DFT results

AlIn2Sb3 (100) surface (I-4m2), thickness t = 9.2 Å; DFT-LDA; IP: 4.73 eV
3C-SiC (110) surface (F-43m), 9.3 Å layer with hydrogen surface passivation; RPBE; IP: 4.94 eV